Calculated properties

Calculations on holes in LaPdP (P63/mmc) with r2SCAN + spin-orbit coupling (remark: The undoped crystal's own electrons and holes change the coefficient by 10 μV/K or more up to 10²⁰ per cm³ at 300 K, up to 10²¹ at 600 K and up to 10²¹ at 900 K, and the second set's often at heavier doping and lower temperature too. Those values, of which some even have their sign reversed, hang on the overlap, and on giving electrons and holes the same relaxation time. r2SCAN can close a real gap. HSE06 gives these bands no gap) yield a maximum S²σ/τ at 300 K of 0.67 ×10¹⁰ W/(m K² s), a maximum S²σ/τ at 600 K of 2.0 ×10¹⁰ W/(m K² s) and a maximum S²σ/τ at 900 K of 3.3 ×10¹⁰ W/(m K² s).

Calculations on cubic Cu7Ge (Fm-3m) with DFT-r2SCAN yield a T_c using a Morel–Anderson pseudopotential μ* of 0.10 of 0.00 K and a T_c using a Morel–Anderson pseudopotential μ* of 0.16 of 0.00 K.

With DFT-r2SCAN, we obtain for monoclinic Cu3PSe3S (Cm) an ω_LO,max of 421 cm^-1.

Calculations on hexagonal KZn(CO3)F (P-6c2) with DFT-r2SCAN yield a largest electro-optic tensor element r_ij of 0.98 pm/V, a maximum electro-optic figure of merit n³r of 4.11 pm/V and a highest n³r normalized by the relative permittivity in the field direction of 0.64 pm/V.